Computed values

formula & symmetry & functional & Drude plasma frequency [eV] & √⟨v_F²⟩ [×10⁵ m/s] & ρλ [×10⁻¹⁶ Ω m²] & plasma frequency along the direction where it is lowest [eV] & ωp,max [eV] & best-axis ρλ [×10⁻¹⁶ Ω m²] \\
\hline
Ti3Pd2Pt & #123 & r2SCAN meta-GGA & 4.63 & 4.13 & 9.97 & 4.57 & 4.75 & 9.92 \\
Sr3AuSn3Bi2 & #189 & r2SCAN+rVV10 & 4.16 & 6.22 & 19.2 & 3.62 & 4.41 & 17.0 \\